niobium occupying one tungsten site in a single layer of 2H-WSe$_2$ in vacuum with both in-plane lattice constants expanded by 2%; dielectric-dependent range-separated hybrid r2SCAN (remark: a charge is only barely stable); most stable charge with Fermi level in mid gap: -1 e; highest stable charge: 1 e; lowest stable charge: -1 e
sulfur occupying one tungsten site in a single layer of 2H-WS$_2$ in vacuum with both in-plane lattice constants expanded by 2%; rev-vdW-DF2; most stable charge with Fermi level in mid gap: 0.00 e
chlorine occupying one sulfur site in a single layer of 2H-MoS$_2$ in vacuum with both in-plane lattice constants expanded by 4%; rev-vdW-DF2; most stable charge with Fermi level in mid gap: 1 e
Ni on Se's site in free-standing monolayer 1T-PtSe2; rev-vdW-DF2; most stable charge with Fermi level in mid gap: 0.00 e
germanium substituting for tin in a free-standing black-phosphorus-like puckered SnS monolayer; rev-vdW-DF2; most stable charge with Fermi level in mid gap: 0.00 e
Ti on N's site in free-standing monolayer h-BN; r2SCAN+rVV10; most stable charge with Fermi level in mid gap: 0.00 e
vacancy–substitutional complex V_Te–W_Mo in a freestanding 2H-MoTe$_2$ sheet; r2SCAN+rVV10; most stable charge with Fermi level in mid gap: 0.00 e
vacant Se site in freestanding monolayer InSe; rev-vdW-DF2; most stable charge with Fermi level in mid gap: 0.00 e
Al on Sn's site in free-standing monolayer 1T-SnS2; rev-vdW-DF2; most stable charge with Fermi level in mid gap: -1 e
P substituting for Te in free-standing monolayer GaTe; r2SCAN+rVV10; most stable charge with Fermi level in mid gap: -1 e
Si on an inner site of N in free-standing monolayer MoSi2N4; hybrid DFT (HSE06); most stable charge with Fermi level in mid gap: -1 e; highest stable charge: 0.00 e; lowest stable charge: -1 e
S_i (within the layer) in free-standing single-layer GaS; dielectric-dependent range-separated hybrid r2SCAN (remark: a charge is only barely stable); most stable charge with Fermi level in mid gap: 0.00 e; highest stable charge: 2 e; lowest stable charge: -2 e
vanadium substitutional V_Zr in free-standing ML 1T-ZrS$_2$; rev-vdW-DF2; most stable charge with Fermi level in mid gap: 0.00 e
Zn substituting for Sn in free-standing monolayer SnO; hybrid DFT (HSE06) (remark: a further charge may be stable); most stable charge with Fermi level in mid gap: 0.00 e; highest stable charge: 0.00 e; lowest stable charge: -1 e
substitutional Ta on the Mo site with an adjacent H adatom in freestanding single-layer 2H-MoSe$_2$; r2SCAN+rVV10; most stable charge with Fermi level in mid gap: 0.00 e